DFT results

Crystal	System	Method	Remark	Transition level above valence band of orthorhombic Hf0.5Zr0.5O2 (+1/-1) [eV]	Transition level below conduction band of orthorhombic Hf0.5Zr0.5O2 (+1/-1) [eV]	Transition level above valence band of amorphous SiO2 (+1/-1) [eV]	Transition level below conduction band of amorphous SiO2 (+1/-1) [eV]
interstitial-type H defect near the interface of an orthorhombic Hf₀.₅Zr₀.₅O₂(100) layer on non-crystalline SiO₂	0.9 Å from interface 1 in a-SiO₂, bonded to 1 O for q = +1 and to 1 Si for q = -1	HSE06	one site in one model; this method missed its lab check	4.04	1.53	4.58	2.89